Mo(CO)6 adsorbed on a full inhibitor layer of (dimethylamino)dimethyl(octyl)silane (bound by SiMe2(nOct)(NMe2) + H* → SiC10H23* + C2H7N; 2.8 per nm²) on a-SiO2 slab with 4.1 surface OH per nm² (1.45 nm² supercell, gas pressure 10 Pa) was studied in transition-state theory on HSE06-D3(BJ)//r²SCAN+rVV10 (remark: not checked against measurements; one patch of a glass that a learned potential made; the slab has a lower form; with estimated vibrations), where its log10 θeq of the intact molecule at 250 °C, neglecting reactions equals -5.8. Within rev-vdW-DF2//r²SCAN+rVV10, the reaction O-H* + MoO2Cl2 → O-MoO2Cl* + HCl at a full inhibitor layer of aniline (bound by aniline + NH2* → C6H6N* + NH3; 3.8 per nm²), less one molecule per cell, on aminated monoclinic HfO2(001), with 3.8 bridging NH2 and 3.8 bridging OH per nm² (1.06 nm² cell) (remark: not checked against measurements; the slab has a lower form) is found to have a reaction energy between isolated reactants and isolated products of -0.45 eV. Within transition-state theory on r²SCAN+rVV10, the reaction C2H5S* → C2H5* + S* at a full inhibitor layer of diethyl sulfide (bound by Et2S → C2H5S* + C2H5*; 2.5 per nm²) on clean Ru(0001) (surface cell area 1.57 nm²) (remark: this method missed its lab check on layers' densities and losses; the products may lie far above their lowest places; with estimated vibrations) is found to have a log kb (base 10, backward reaction, s⁻¹) at 250 °C of 3.2. MoO2Cl2 adsorbed on a full inhibitor layer of methanethiol (bound by MeSH → CH3S* + ½ H2; 6.2 per nm²) on clean (100)-oriented TiN surface (surface cell area 1.78 nm²) was studied in transition-state theory on optB88-vdW//r²SCAN+rVV10 (remark: not checked against measurements; it binds more strongly between the inhibitors; its electronic state is in doubt; rates may be too high at low temperature; with estimated vibrations), where its log10 k_des (k_des in s⁻¹) for desorption of the intact molecule at 250 °C equals 12.0 and its log10 k_des (k_des in s⁻¹) for desorption of the intact molecule at 400 °C equals 13.0. Within transition-state theory on r²SCAN+rVV10, the reaction MoO2(acac)* + H2 → (MoO2(acac)·H2)* (with its H-H bond parted) on hydroxylated monoclinic ZrO2(-111), with 4.5 bridging OH per nm², carrying the product of O-H* + MoO2(acac)2 → O-MoO2(acac)* + Hacac (1.33 nm² cell, gas at 10 Pa) (remark: not checked against measurements; a lower path may exist; its electronic state is in doubt; the product can fall back, so it assumes a further step that takes 1 s; with estimated vibrations) is found to have a log10 of the net turnover frequency in s⁻¹ at 150 °C, neglecting competing reactions of -17.7, a log10 of the net turnover frequency in s⁻¹ at 250 °C, neglecting competing reactions of -13.8, a log10 of the net turnover frequency in s⁻¹ at 350 °C, neglecting competing reactions of -12.4 and a log10 of the net turnover frequency in s⁻¹ at 450 °C, neglecting competing reactions of -12.2. Within transition-state theory on r²SCAN+rVV10, the reaction MoCl5 → MoCl4* + Cl* at a full inhibitor layer of (dimethylamino)trimethylsilane (bound by SiMe3(NMe2) → SiC5H14N* + ½ H2; 2.0 per nm²) on clean Cu(100) (1.01 nm² supercell, gas pressure 10 Pa) (remark: not checked against measurements; an unconfirmed saddle; with estimated vibrations) is found to have a log kb (base 10, backward reaction, s⁻¹) at 400 °C of 7.3 and a log10 of the probability of reaction per gas-surface collision at 400 °C of 0.0. The reaction HfCp(NMe2)3 → Hf(C5H5)(NMe2)2* + NMe2* (HfCp(NMe2)3 = (cyclopentadienyl)tris(dimethylamido)hafnium) on (0001) surface of wurtzite CoO bearing 5.7 bridging OH groups per square nanometre, representing cobalt native oxide (1.40 nm² supercell, gas pressure 10 Pa) was studied in transition-state theory on optB88-vdW//r²SCAN+rVV10 (remark: r2SCAN+rVV10 missed its lab check on sticking probabilities; a lower path may exist; includes a rearrangement of the surface; the product can fall back, so it assumes a further step that takes 1 s; this method nearly closes the oxide's gap; with estimated vibrations), where its log10 of the net turnover frequency in s⁻¹ at 150 °C, neglecting competing reactions equals 2.8, its log10 of the net turnover frequency in s⁻¹ at 250 °C, neglecting competing reactions equals -1.4, its log10 of the net turnover frequency in s⁻¹ at 350 °C, neglecting competing reactions equals -4.3 and its log10 of the net turnover frequency in s⁻¹ at 450 °C, neglecting competing reactions equals -6.4. Within transition-state theory on optB88-vdW//r²SCAN+rVV10, tetrakis(dimethylamido)hafnium adsorbed on a full inhibitor layer of (dimethylamino)trimethylsilane (bound by SiMe3(NMe2) → SiC5H14N* + ½ H2; 1.9 per nm²), less one molecule per cell, on distorted bare cubic TaN(100) surface (1.54 nm² supercell, gas pressure 10 Pa) (remark: not checked against measurements; its electronic state is in doubt; the ideal slab's distortion is peculiar to this cell; with estimated vibrations) is found to have a log10 θeq of the intact molecule at 250 °C, neglecting reactions of -7.5.